Simulation summary

* Co growth on Co(0001) by thermal ALD from the amidinate Co(Me-amd)2 and then CH₃CH₂OH, doses: 10 Pa for 2 s then 100 Pa for 10 s, with 5 s purges, Me-amd: N,N'-dimethylacetamidinate: a mean-field microkinetic model on rev-vdW-DF2 (worse than guessing on published processes) (remark: this model missed its lab check; may miss an oxide, with no Hubbard U; the model has no sink for the precursor's carbon, so any that stays limits growth; saturation is unsure, as dense layers rebuild the surface; no growth of Co, with solid C favoured; that may be false, as this functional puts deposition too far uphill) net Co growth per cycle at 100 °C 0.00 atoms/nm², net Co growth per cycle at 200 °C 0.0073 atoms/nm², net Co growth per cycle at 300 °C 0.00 atoms/nm², net Co growth per cycle at 400 °C 0.00 atoms/nm²
* thermal ALD of CoSi2 on Co/Si-terminated CoSi2(110) from Co(iPr-amd)2, then SiH4, doses: 10 Pa for 2 s then 100 Pa for 10 s, with 5 s purges, iPr-amd: N,N'-diisopropylacetamidinate: a mean-field microkinetic model on rev-vdW-DF2 (worse than guessing on published processes) (remark: this model missed its lab check; the precursor already loosens a ligand as it lands; the model has no sink for the precursor's carbon, so any that stays limits growth; no growth of CoSi2, with solid C favoured; that may be false, as this functional puts deposition too far uphill; not yet steady) net Co growth per cycle at 100 °C 0.00 atoms/nm², net Si growth per cycle at 100 °C 0.0091 atoms/nm²